Calculated properties

DFT-HSE06 predicts that V_N-Be_B in hexagonal BN (at the measured lattice, charge -1, spin 1/2, about C2v symmetry, nucleus: B with 2 N at 1.47 to 1.52 Å, with the most spin, mean of 2 alike) (remark: in a test radical the isotropic part was over 25% off the all-electron value) has a boron-11 hyperfine tensor eigenvalue closest to zero of -3.24 MHz, a principal ¹¹B hyperfine coupling constant with the second-largest absolute value of -4.55 MHz, a ¹¹B principal hyperfine component A_zz (largest in magnitude) of 47.1 MHz and a core contribution to A_iso(¹¹B) of -23.7 MHz.